Calculated properties

| crystal | symmetry | theory | result |
|---|---|---|---|
| Rb₄CoSi₂O₇ | P1̄ | r2SCAN+U | electron density of states mass 13 m_e; effective density of conduction states at 300 K 1.2e+21 per cm³; distance to the next conduction band of its spin 0.03 eV; distance to the conduction bottom of the other spin 0.13 eV; hole mass 7.2 m_e; hole density of states mass 6.9 m_e |
| La2NHTe | I-4m2 | r2SCAN meta-GGA | electron density of states mass 0.57 m_e; effective density of conduction states at 300 K 1.1e+19 per cm³; distance to the next conduction band 1.55 eV; hole mass 1.1 m_e; hole density of states mass 3.0 m_e; effective density of valence states at 300 K 1.3e+20 per cm³ |
| C₁₁H₁₈BNO₅ | P2₁ | r2SCAN+rVV10 | electron density of states mass 3.0 m_e; effective density of conduction states at 300 K 1.3e+20 per cm³; distance to the next conduction band 0.57 eV; hole mass 7.1 m_e; hole density of states mass 12 m_e; effective density of valence states at 300 K 1.1e+21 per cm³ |
| FeGaSbO6 | C2/c | r2SCAN+U | electron density of states mass 1.7 m_e; effective density of conduction states at 300 K 5.5e+19 per cm³; distance to the next conduction band of its spin 0.04 eV; distance to the conduction bottom of the other spin 1.96 eV; hole mass 2.3 m_e; hole density of states mass 2.5 m_e |
| rubidium lithium lutetium fluoride Rb₂LiLuF₆ | Fm3̄m | r2SCAN meta-GGA | electron density of states mass 0.50 m_e; effective density of conduction states at 300 K 9e+18 per cm³; distance to the next conduction band 1.39 eV; hole mass 20 m_e; hole density of states mass 46 m_e; effective density of valence states at 300 K 7.8e+21 per cm³ |
| lithium zirconium tin sulfide Li₂ZrSn₃S₆ | C2/m | r2SCAN meta-GGA | electron density of states mass 0.76 m_e; effective density of conduction states at 300 K 1.6e+19 per cm³; distance to the next conduction band 0.28 eV; hole mass 0.28 m_e; hole density of states mass 0.29 m_e; effective density of valence states at 300 K 4e+18 per cm³ |
| silver bismuth palladium oxide Ag₂Bi₂PdO₆ | C2/m | r2SCAN meta-GGA | electron density of states mass 0.86 m_e; effective density of conduction states at 300 K 2e+19 per cm³; distance to the next conduction band 0.84 eV; hole mass 2.0 m_e; hole density of states mass 5.7 m_e; effective density of valence states at 300 K 3.4e+20 per cm³ |
| La2GeO4Se | Pbcm | r2SCAN meta-GGA | electron density of states mass 3.7 m_e; effective density of conduction states at 300 K 1.8e+20 per cm³; distance to the next conduction band 0.00 eV; hole mass 1.0 m_e; hole density of states mass 4.6 m_e; effective density of valence states at 300 K 2.4e+20 per cm³ |
| mercury beryllium telluride HgBeTe₂ | Pmc2₁ | r2SCAN+rVV10 | electron density of states mass 0.49 m_e; effective density of conduction states at 300 K 8.7e+18 per cm³; distance to the next conduction band 0.00 eV; hole mass 0.38 m_e; hole density of states mass 0.56 m_e; effective density of valence states at 300 K 1.1e+19 per cm³ |
| barium niobium oxide Ba₃NbO₆ | P1 | r2SCAN meta-GGA | electron density of states mass 7.7 m_e; effective density of conduction states at 300 K 5.3e+20 per cm³; distance to the next conduction band of its spin 2.84 eV; distance to the conduction bottom of the other spin 2.80 eV; hole mass 4.3 m_e; hole density of states mass 5.5 m_e |
| titanium oxysulfate | C2/c | r2SCAN meta-GGA | electron density of states mass 6.9 m_e; effective density of conduction states at 300 K 4.5e+20 per cm³; distance to the next conduction band 0.00 eV; hole mass 6.2 m_e; hole density of states mass 9.2 m_e; effective density of valence states at 300 K 7.1e+20 per cm³ |
| barium cerium selenide Ba₂Ce₃Se₈ | C2/m | r2SCAN+rVV10 | electron density of states mass 33 m_e; effective density of conduction states at 300 K 4.7e+21 per cm³; distance to the next conduction band 0.00 eV; hole mass 2.4 m_e; hole density of states mass 3.9 m_e; effective density of valence states at 300 K 1.9e+20 per cm³ |